Calculated properties

Within SevenNet-0 (machine-learned potential), monoclinic Ca2HfRuO6 (C2/m) is found to have a shear modulus (Hill average) of 62.34 GPa, a Young's modulus (Hill average) of 165.4 GPa, a Poisson's ratio (Hill average) of 0.326, a longitudinal speed of sound in a polycrystal of 6.316 km/s, a transverse speed of sound in a polycrystal of 3.207 km/s and an elastic Debye temperature of 461.3 K.